Simulation summary

Q: What does HSE06, of the electrons alone, at long wavelengths give for Ra₂SrF₆ (P-3m1, trigonal)?
A: The birefringence is 0.001 and the n is 1.482.

Task: estimate the HSE06, of the electrons alone, at long wavelengths result for Cs₂TlBiF₆ (Fm-3m, cubic).
Answer: birefringence 0.000 and n 1.603

Task: estimate the r2SCAN, of the electrons alone, at long wavelengths result for TlAs₄O₆(N₃) (P6/mmm, hexagonal).
Answer: birefringence 0.053 and n 1.926

Q: What does HSE06, of the electrons alone, at long wavelengths give for BiTaO₄ (P2/c, monoclinic)?
A: The birefringence is 0.174 and the n is 2.313.

Task: estimate the r2SCAN, of the electrons alone, at long wavelengths result for Na₂BaAg₂Se₃ (P-4m2, tetragonal).
Answer: birefringence 0.128 and n 2.532

In experiments on NaAlSiO4 (P63), the size of the birefringence is 0.005 (nepheline, single crystal, at 589 nm) and the refractive index is 1.542 (nepheline, at 589 nm).
Task: estimate the r2SCAN, of the electrons alone, at long wavelengths result for nepheline (NaAlSiO4) (P63).
Answer: birefringence 0.017 and n 1.564

Task: estimate the HSE06, of the electrons alone, at long wavelengths result for Mg₇H₁₂F₂ (P2/m, monoclinic).
Answer: birefringence 0.038 and n 1.819

Q: What does r2SCAN, of the electrons alone give for Ra₂SrCl₆ (P-3m1, trigonal)?
A: The birefringence is 0.001 and the n is 1.664.

Q: What does r2SCAN, of the electrons alone, at long wavelengths give for Ba₃WO₅Cl₂ (Amm2, orthorhombic)?
A: The birefringence is 0.083 and the n is 1.841.

Task: estimate the r2SCAN, of the electrons alone, at long wavelengths result for K3NaP2O6F2 (P-3m1).
Answer: birefringence 0.019 and n 1.487

Task: estimate the r2SCAN, of the electrons alone, at long wavelengths result for Ge₂TeI₂ (R-3m, rhombohedral).
Answer: birefringence 1.277 and n 3.748

Q: What does r2SCAN, of the electrons alone, at long wavelengths give for AcOI (P4/nmm)?
A: The birefringence is 0.081 and the n is 2.078.